HSE run on K2Cr2HAsO10 (P3221) finished: calculated bandgap energy = 4.39 eV
r²SCAN run on Mg2FeB6 (Pbam) finished: d_NN(B–B) = 1.68 Å, closest Fe–B contact distance = 2.18 Å, closest Mg–B contact distance = 2.39 Å